Ba$_2$Ga$_3$Sn$_5$ [No. 21], Sb-for-Sn substitution (site 1 of 4), 1 of 15 replaced by HSE06 → substitutional energy -0.27 eV
PbS2 [Pa-3], In substituting for Pb, 1 in 16 by HSE06 (remark: doubtful: it includes the strain energy of another functional's geometry) → substitutional energy 0.60 eV
Ni$_2$In$_3$ [No. 164], Ru-for-Ni substitution, 1 of 12 replaced by HSE06 (remark: doubtful) → substitutional energy 0.48 eV
SrMgPt$_2$Zn [No. 119], Y-for-Sr substitution, 1 of 5 replaced by WC (remark: doubtful: it includes the strain energy of another functional's geometry) → substitutional energy -0.38 eV
Hf$_6$PdIn$_2$ [No. 189], Sn-for-In substitution, 1 of 6 replaced by r2SCAN → substitutional energy -0.64 eV
Ti$_8$Al$_3$ [No. 12], Ga-for-Al substitution (next to 12 Ti), 1 of 9 replaced by PBEsol → substitutional energy -0.34 eV
α-YSF, Te-for-S substitution, 1 of 8 replaced by r2SCAN+rVV10 → substitutional energy 2.54 eV
L12 TaCo3 [Pm-3m], Re substituting for Co, 1 in 24 by MS-B86bl (remark: doubtful: it includes the strain energy of another functional's geometry) → substitutional energy 1.01 eV
CuBi$_4$Te$_7$ [No. 164], Sn-for-Bi substitution (site 2 of 2), 1 of 12 replaced by PBEsol+D3(BJ) (remark: doubtful: it includes the strain energy of another functional's geometry) → substitutional energy -0.12 eV
NbRuCu [No. 107], Ta-for-Nb substitution, 1 of 9 replaced by rev-vdW-DF2 (remark: doubtful: it includes the strain energy of another functional's geometry) → substitutional energy -0.21 eV
In$_2$Ga$_5$P$_3$Sb$_4$ [No. 8], O-for-P substitution (next to 4 In), 1 of 9 replaced by r2SCAN → substitutional energy -0.65 eV
In$_4$P$_2$AsSb [No. 8], Se-for-As substitution (site 2 of 2), 1 of 4 replaced by LDA (remark: doubtful: it includes the strain energy of another functional's geometry) → substitutional energy -0.12 eV
Ba$_3$Tb$_2$O$_5$Cl$_2$ [No. 139], Br-for-Cl substitution, 1 of 4 replaced by PBEsol (remark: doubtful: the run may have ended in a false, metastable or unconverged electronic or spin state) → substitutional energy 0.57 eV
B1 MgO, Ga-for-Mg substitution, 1 of 16 replaced by PBEsol → substitutional energy 4.51 eV
La3InO6 [Cmc21], Pb substituting for In, 1 in 4 by vdW-DF-cx (remark: doubtful: it includes the strain energy of another functional's geometry) → substitutional energy 1.92 eV
RuIr$_2$NiAl$_4$ [No. 99], Cu-for-Ir substitution (14-fold site), 1 of 8 replaced by HSE06 → substitutional energy 2.21 eV
Ba$_3$Zn$_2$P$_4$ [No. 12], Ag-for-Zn substitution, 1 of 8 replaced by PBEsol → substitutional energy 0.60 eV
D019 MoCo$_3$ [No. 194], Sb-for-Mo substitution, 1 of 6 replaced by LDA (remark: doubtful: it includes the strain energy of another functional's geometry) → substitutional energy 0.71 eV
Au7AgIn2Sn2 [C2/m], Ge substituting for Sn, 1 in 4 by MACE-MPA-0 (machine-learned potential) → substitutional energy 0.63 eV
Ge$_2$Sb$_4$Se$_3$Te$_5$ [No. 8], I-for-Se substitution (next to 3 Sb), 1 of 9 replaced by HSE06 (remark: doubtful: it includes the strain energy of another functional's geometry) → substitutional energy 0.46 eV
ordered PbS$_{0.4}$Te$_{0.6}$ [No. 12], Se-for-Te substitution (site 1 of 2), 1 of 9 replaced by PET-MAD-S 1.6 (machine-learned potential) → substitutional energy -0.30 eV
chalcopyrite ZnSnAs2 [I-42d], Pb substituting for Zn, 1 in 8 by SevenNet-l3i5 (machine-learned potential) → substitutional energy 0.89 eV
ordered NbAs$_{0.5}$P$_{0.5}$ [No. 5], Ti-for-Nb substitution (site 3 of 5), 1 of 16 replaced by r2SCAN (remark: doubtful) → substitutional energy 0.01 eV
Co$_2$AlSi$_2$ [No. 164], In-for-Si substitution, 1 of 18 replaced by r2SCAN+SOC (remark: doubtful: it includes the strain energy of another functional's geometry) → substitutional energy 1.84 eV